Calculated properties

r2SCAN predicts that the (100) surface of TaNbIn [I4mm] (3.5 Å film) has an average nearest-neighbor distance of 2.678 Å, a film thickness measured between the outermost atomic centers of 1.653 Å and a shortest nearest-neighbor distance of 2.578 Å.